compound & method & remark & result \\
\hline
C2/m Pt3Si(11-1) on Fd-3m MgCu2(111) & r2SCAN+rVV10 & - & W$_{sep}$ 3.53 J/m²; minimum interfacial distance 2.44 Å; ΔΦ (Pt$_{3}$Si relative to MgCu$_{2}$) 1.26 eV \\
InTe (111) [Fm$\bar{3}$m]/CaAl$_{4}$O$_{7}$ (110) [C2/c] & r2SCAN+rVV10 & this method failed a lab check: work of separation & W$_{sep}$ 0.91 J/m² \\
LiPb (11$\bar{2}$0) [R$\bar{3}$m]/ErNiSb (110) [F$\bar{4}$3m] & r2SCAN+rVV10 & this method failed a lab check: work of separation & W$_{sep}$ 1.56 J/m² \\
Ni$_{3}$S$_{2}$ (10$\bar{1}$1) [R32]/TaN (100) [Fm$\bar{3}$m] & r2SCAN+rVV10 & - & W$_{sep}$ 1.81 J/m²; minimum interfacial distance 1.96 Å; ΔΦ (Ni$_{3}$S$_{2}$ relative to TaN) 1.64 eV \\
ScGe (010) [Cmcm]/CaSnO$_{3}$ (001) [Pnma] & r2SCAN+rVV10 & this method failed a lab check: work of separation & W$_{sep}$ 2.53 J/m² \\
Pm-3m TmIn3(111) on Pmc21 InGaN2(010) [wurtzite (10-10)] & r2SCAN+rVV10 & this method failed a lab check: work of separation & W$_{sep}$ 2.28 J/m² \\
I-42d AgAlS2(110) on I-42d AgGaS2(110), fit 3 & r2SCAN+rVV10 & - & W$_{sep}$ 0.68 J/m²; minimum distance across the interface 2.27 Å; interfacial dipole shift 0.07 eV \\
Ta$_{2}$O$_{5}$ (110) with a Pt (111) overlayer & r2SCAN+rVV10 & this method failed a lab check: a work of adhesion's change between two substrates & W$_{sep}$ 1.15 J/m²; min(W$_{sep}$, 2γ_metal) 1.15 J/m²; contact angle 117 ° \\
BN (0001) [P6$_{3}$/mmc]/TeO$_{2}$ (101) [P4$_{1}$2$_{1}$2] & r2SCAN+rVV10 & - & W$_{sep}$ 0.31 J/m²; minimum interfacial distance 3.09 Å; interface dipole potential step ΔV -0.21 eV \\
R-3m Ba2NF(10-14) on Pm-3m PbTiO3(100) & r2SCAN+rVV10 & - & W$_{sep}$ 3.07 J/m²; minimum interfacial distance 1.81 Å; interface dipole potential step ΔV -2.36 eV \\
Cr (100) [Im$\bar{3}$m]/PtCoO$_{2}$ (01$\bar{1}$2) [R$\bar{3}$m] & r2SCAN+rVV10 & - & W$_{sep}$ 3.31 J/m²; minimum interfacial distance 2.06 Å; ΔΦ (Cr relative to PtCoO$_{2}$) -1.24 eV \\
Pm-3n Cr3Si(110) on I41/amd Mo2N(101) & r2SCAN+rVV10 & - & W$_{sep}$ 5.80 J/m²; minimum interfacial distance 2.01 Å; ΔΦ (Cr$_{3}$Si relative to Mo$_{2}$N) 0.57 eV \\
ZrN (100) [Fm$\bar{3}$m]/Cu$_{2}$SiSe$_{3}$ (010) [Cc] & r2SCAN+rVV10 & this method failed a lab check: work of separation & W$_{sep}$ 1.56 J/m² \\
AlGaAs$_{2}$ (100) [P$\bar{4}$m2] [zincblende (110)]/CaMg$_{2}$Sb$_{2}$ (0001) [P$\bar{3}$m1] & r2SCAN+rVV10 & - & W$_{sep}$ 0.81 J/m²; minimum interfacial distance 2.55 Å; interface dipole potential step ΔV 1.10 eV \\
BaF$_{2}$ (111) with a Pd (001) overlayer & r2SCAN+rVV10 & this method failed a lab check: a work of adhesion's change between two substrates & W$_{sep}$ 0.63 J/m²; min(W$_{sep}$, 2γ_metal) 0.63 J/m²; contact angle 134 ° \\
R-3m CuGaO2(01-12) on Fd-3m ZnGa2O4(100) & r2SCAN+rVV10 & - & W$_{sep}$ 1.60 J/m²; minimum interfacial distance 1.91 Å; interface dipole potential step ΔV -0.24 eV \\